With DFT (PBEsol), we obtain for Ga3In3P2SbAs3 in P1, triclinic a formation energy per atom of -0.2 eV/atom.